When the elementary step CH3CH2I(ad) → CH2CH2I(ad) + H(ad) on acac-modified Rh(111) (ligand density 1.9 nm⁻²) (1.57 nm² cell, acac: acetylacetonate) is calculated with harmonic transition-state theory on RPBE//rev-vdW-DF2 (remark: an adsorbed state may be short-lived), the log10 of the reverse rate constant in s⁻¹ at 300 °C, per site at unit coverages is 7.3.